DFT results

Crystal  Symmetry  Functional  Ratio of bulk to shear moduli (K/G)  Longitudinal wave speed cL [km/s]  Sound velocity vT (shear mode) [km/s]  Average sound velocity [km/s]  Debye characteristic temperature [K]  Amorphous limit of the lattice thermal conductivity [W/m·K]
NaAgS2O3·H2O  #7  r2SCAN meta-GGA  2.88  3.93  1.91  2.15  268  0.76
Tl5Se2Br  #140  r2SCAN+rVV10  2.07  2.30  1.24  1.39  133  0.28